formula, space group, system, theory, result
Ca2PtN2, I4/mmm, -, GGA-PBEsol, "lowest optical phonon frequency at Γ (imaginary shown as negative) 153.8 cm⁻¹; ρab (phonon-limited, 300 K) 60.42 μΩ cm; phonon resistivity ρph parallel to c at T = 300 K 17.30 μΩ cm; λep 0.245; average distance an electron travels between collisions at 300 K 5.659 nm"
PbSnSe2, P4/mmm, "+1.6% biaxial strain in the (001) plane, other dimensions held", r²SCAN, lowest optical phonon frequency at Γ (imaginary shown as negative) -80.69 cm⁻¹
Cs2TeCl4I2, I4/mmm, at 4.5 GPa, GGA-PBEsol, lowest optical phonon frequency at Γ (imaginary shown as negative) 33.14 cm⁻¹; direction-averaged optical dielectric constant 6.449; long-wavelength index of refraction (isotropic average) 2.539
Cu2 Ga2 S1 Se3, "C2, monoclinic", under 4 GPa, GGA-PBEsol, lowest optical phonon frequency at Γ (imaginary shown as negative) 58.46 cm⁻¹
TaRh, P4/mmm, -, PET-MAD-S 1.6 (machine-learned potential), lowest optical phonon frequency at Γ (imaginary shown as negative) 126.0 cm⁻¹
Ag1 Lu2 Pd1, "P4/mmm, tetragonal", uniaxially strained by +1.5% along [110], HSE, lowest optical phonon frequency at Γ (imaginary shown as negative) 60.83 cm⁻¹
Li1 Na1 Se3 Zr1, "C2/m, monoclinic", -1.6% (001) biaxial strain, HSE, lowest optical phonon frequency at Γ (imaginary shown as negative) 66.26 cm⁻¹
scheelite-type ScVO4, -, -, r²SCAN+D3(BJ), lowest optical phonon frequency at Γ (imaginary shown as negative) 184.8 cm⁻¹; direction-averaged optical dielectric constant 5.550; long-wavelength index of refraction (isotropic average) 2.356; birefringence (ne − no) -0.162
Se1 Sn3 Sr1 Te3, "Amm2, orthorhombic", -, r²SCAN, lowest optical phonon frequency at Γ (imaginary shown as negative) -78.42 cm⁻¹
Cu2 In4 P1 S4 Sb1, "C222, orthorhombic", -, r²SCAN, lowest optical phonon frequency at Γ (imaginary shown as negative) 45.89 cm⁻¹
Cu1 O3 Sr2, "Immm, orthorhombic", "uniaxially strained by +2% along [001], zero transverse strain", r²SCAN, lowest optical phonon frequency at Γ (imaginary shown as negative) 115.2 cm⁻¹
Al4 Cu1 Ir1, "R-3m, rhombohedral", -, HSE, lowest optical phonon frequency at Γ (imaginary shown as negative) 86.21 cm⁻¹